We ran LDA on a NiAl bicrystal (CsCl structure type) with Ni atoms replaced by Co at its Σ9 (221)[1-10] symmetric tilt boundary (solute coverage of 4.06 nm⁻²) (remark: a lower structure may exist; the solute's site lies off the boundary plane; the functionals differ on the solute's moment) and found that its magnetic moment of the Co solute is 0.00 μB. When Co solute at the fcc Ir Σ5 (001) twist boundary (solute in place of Ir, solute density per area 2.71 nm⁻²) is calculated with PBEsol (remark: the functionals differ on the solute's moment), the magnetic moment of the Co solute is 1.04 μB. We ran PBEsol on Co at the Σ3 (112) symmetric tilt boundary with a [1-10] tilt axis in fcc copper (solute in place of Cu, solute density per area 6.39 nm⁻²) (remark: the solute's site lies off the boundary plane) and found that its magnetic moment of the Co solute is 1.46 μB. When Co-for-Ru substitution at the Σ7 [-111] (321) symmetrical tilt GB of RuAl (CsCl prototype) (solute coverage of 1.0 nm⁻²) is calculated with r2SCAN (remark: the functionals differ on the solute's moment), the magnetic moment of the Co solute is 1.30 μB.